Computed values

trigonal CdZn5S6 (P31m, No. 157) by SevenNet-0 (machine-learned potential) → formation energy -0.77 eV/atom
monoclinic SnZr2Hf3O2 (C2, No. 5) by PBEsol → formation energy -1.43 eV/atom
monoclinic Tl3NSeS2 (Cm, No. 8) by LDA → formation energy -0.03 eV/atom
orthorhombic NiCoB2 (Pmn21, No. 31) by MACE-MPA-0 (machine-learned potential) → formation energy -0.31 eV/atom
monoclinic Zr2Hf3S10 (C2/m, No. 12), nanosheet, 1-layer by PBE+D3(BJ) → formation energy -1.60 eV/atom
triclinic Al4Ga2InScO12 (P1, No. 1) by MACE-MPA-0 (machine-learned potential) → formation energy -2.73 eV/atom
trigonal Ga9In2AlSe3S9 (P31m, No. 157) by PBE+D3(BJ) → formation energy -0.68 eV/atom
monoclinic GePbN2O (Cm, No. 8) by MACE-MPA-0+D3(BJ) (machine-learned potential) → formation energy -0.08 eV/atom
BN (Fmm2), sheet, 1 layer by optB88-vdW (remark: doubtful: it includes the strain energy of another functional's geometry) → formation energy -1.48 eV/atom
monoclinic MoSnS4 (Cm, No. 8), nanosheet, 1-layer by PBE+D3(BJ) → formation energy -0.37 eV/atom
orthorhombic CrGe2Se2S (Immm, No. 71) by LDA → formation energy -0.22 eV/atom
Mo2Ta2Se5S3, nanosheet by PET-OMat-S (machine-learned potential) → formation energy -0.83 eV/atom
orthorhombic SnSi2Ge3 (Imm2, No. 44) by SevenNet-l3i5 (machine-learned potential) → formation energy 0.03 eV/atom
monoclinic WMoTaZrSi8 (P2, No. 3) by r2SCAN → formation energy -0.35 eV/atom
trigonal MoCrCN (P3m1, No. 156) by PET-OMat-S (machine-learned potential) → formation energy -0.24 eV/atom
tetragonal Ta5Sb4 (I4/m, No. 87) by revPBE (remark: doubtful: it includes the strain energy of another functional's geometry) → formation energy -0.06 eV/atom
cubic HgPdMgLi (F-43m, No. 216) by PET-OMat-S (machine-learned potential) → formation energy -0.45 eV/atom
rhombohedral Tl3AsSe3 (R3m, No. 160) by r2SCAN → formation energy -0.38 eV/atom
orthorhombic Re2YSiC (Cmcm, No. 63) by PBE → formation energy -0.49 eV/atom
monoclinic MgCaTe4 (P21/c, No. 14) by PBEsol → formation energy -0.77 eV/atom
monoclinic BaSrSbVO6 (Pm, No. 6) by r2SCAN (remark: doubtful: it includes the strain energy of another functional's geometry) → formation energy -2.48 eV/atom
NaLiTaNbO6 (R3) by MS2 (remark: doubtful: it includes the strain energy of another functional's geometry) → formation energy -2.61 eV/atom
rhombohedral In2PAs (R3m, No. 160) by PBE → formation energy -0.24 eV/atom
monoclinic Sc4O3SeS2 (C2, No. 5) by PBE → formation energy -2.44 eV/atom